CH3CHC* on Si-terminated Mo5Si3(110) | optB88-vdW//rev-vdW-DF2 (remark: the same calculation in rev-vdW-DF2 missed its lab check) | formation energy w.r.t. CH4(g) + H2(g) 2.37 eV
cyclic adsorbate cyclo[C(CC)CHCHC(CH2)CHCH] on a Ru(0001) slab | optB88-vdW//rev-vdW-DF2 (remark: the same calculation in rev-vdW-DF2 missed its lab check) | formation energy w.r.t. CH4(g) + H2(g) 8.21 eV
Rh(C2H4)(PF3)2 adsorbed on Rh(111) | RPBE//rev-vdW-DF2 (remark: the same calculation in rev-vdW-DF2 missed its lab check) | formation energy w.r.t. Rh(s) + CH4(g) + HF(g) + PH3(g) + H2(g) -0.82 eV
amorphous indium gallium zinc oxide (In:Ga:Zn = 3:1:2 in atomic ratio) with interstitial oxygen, at a site where it rests at charge 0 as a peroxide ion, with O bonded to In at 2.12 Å, In at 2.20 Å, and O bonded to Zn at 2.03 Å, In at 2.19 Å, In at 2.27 Å, Fermi level at the conduction band minimum, against ½O2 | HSE06 (relaxed in HSE06) (remark: a learned potential made the glass; not checked against measurements, and a related check on crystals missed; one site in one model) | formation energy of the defect in the 0 charge state 1.08 eV | formation energy of the defect in the -1 charge state 0.37 eV | formation energy of the defect in the -2 charge state -0.50 eV